compound	system	functional	result
gaseous MnI(CO)5⁻	doublet, anion of: pentacarbonyliodomanganese	ωB97X-D3(BJ)	interatomic distance d(Mn-I) 3.181 Å; distance from the Mn centre to the nearest ligand C atom 1.794 Å; maximum centre-to-ligand Mn–C distance 1.849 Å; smallest angle between two Mn–C bonds at the same Mn atom 89 degrees; max. bond angle C-Mn-C 164 degrees; θ_min(C–Mn–I) 82 degrees
gaseous MnI2	name: manganese diiodide	ωB97X-D3(BJ)	r(Mn-I) (center to ligand) 2.506 Å; I-Mn-I bond angle 180 degrees